First-principles data

- SnPbSr2O6 (No. 14), under 8 GPa: r²SCAN+rVV10 calculated direct gap Eg,dir 2.066 eV